Calculated properties

- Gd2IrGe in Amm2: r2SCAN meta-GGA bulk modulus B 96 GPa
- trigonal tungsten iridium boride W2Ir6B in #164: r2SCAN meta-GGA bulk modulus B 332 GPa